PBE predicts that the (11-20) face of NaYF4 (sodium yttrium fluoride) in No. 166 (7.9 Å thick layer) has an average nearest-neighbor distance of 2.209 Å and a minimum distance between any two atoms of 2.133 Å. PBE predicts that a two-dimensional crystal of Sb2Se3 (antimony triselenide) has a valence band maximum below the vacuum level of 5.36 eV. r2SCAN gives the (0001) surface of η-TiNi3 in P63/mmc (14.4 Å film) (remark: doubtful: it includes the strain energy of another functional's geometry) a γ_surf of 2.36 J m⁻². vdW-DF2 gives hexagonal lanthana in No. 164 a formation energy from the elements of -3.83 eV atom⁻¹. In the lab, La2O3 (P-3m1) shows a formation enthalpy of -1793 kJ/mol (trigonal). PBE predicts that a neutral Ca vacancy (VCa) in CaS (calcium sulfide) in No. 139 (32-atom supercell at -1.5% (001) epitaxial strain) has an average outward displacement of the defect's nearest neighbors of 0.068 Å and a greatest distance moved by any host atom of 0.100 Å. PBEsol gives a Ni dopant on an Au site (NiAu) in AuLaO2 in No. 166 (Ni doping level: 25%) an a-axis lattice constant of 3.861 Å, a lattice constant c of 17.34 Å, an average bond length at the dopant site (2 nearest neighbors) of 1.785 Å and a relative change in volume per atom of -1.769 %. r2SCAN gives the (0 1 0) face of SnSi2Ge3 in No. 44 (18.2 Å thick hydrogen-passivated film) an electron affinity χ of 3.53 eV. r2SCAN gives ordered PdSi0.75Ge0.25 in No. 146 (remark: doubtful: the average over energy may be far from the value at the Fermi level itself, and can even change the other way) a near-Fermi-level density of states (DOS, window half-width ≈ 0.4 eV) of 0.349 states/eV per atom. PET-OMat-S (machine-learned potential) gives the (11-20) face of ordered LiAgCl1.5Br0.5 in No. 160 (5.7 Å thick layer) a γ_surf of 0.19 J m⁻². HSE03 gives the (100) surface of In3NAs2 in Imm2 (6.0 Å film) a computed Eg of 1.18 eV. r2SCAN predicts that the (11-20) face of NiCoGe2Si2 in No. 160 (7.8 Å thick layer) (remark: doubtful: it includes the strain energy of another functional's geometry) has a γ_surf of 1.31 J m⁻². PBE gives a neutral Nb vacancy (VNb) in ordered LiTa0.5Nb0.5O3 in No. 146 (simulation box of 40 atoms) a net μ_spin per cell of 5 μ_B and a largest single-site spin moment (m_max) of 0.844 μ_B. SevenNet-0 (machine-learned potential) gives the (0 0 1) face of rock salt zirconium nitride (11.5 Å thick layer) a γ_surf of 1.15 J m⁻². PBEsol gives In substituting for Pb (next to 6 Te) in Pb2MgSeTe2 in P3m1 (1 in 8) an energy of substitution of 0.42 eV. AM05 gives a neutral F vacancy (site 2 of 4) in TlBiF4 in P21 (24-atom cell, from the pure elements) (remark: doubtful: it includes the strain energy of another functional's geometry) a formation energy E_f of 4.37 eV. PBEsol predicts that the (0 1 0) face of ZrP2 (zirconium diphosphide) in No. 62 (7.0 Å thick layer) has an E_vac − EF of 4.46 eV.